Simulation summary

We ran r2SCAN+rVV10 on triclinic C16H11NO2 (#2) and found that its mean atoms-in-molecules (AIM) charge on C is 0.17 e, its mean atoms-in-molecules (AIM) charge on H is 0.07 e, its mean atoms-in-molecules (AIM) charge on O is -1.17 e and its mean atoms-in-molecules (AIM) charge on N is -1.24 e.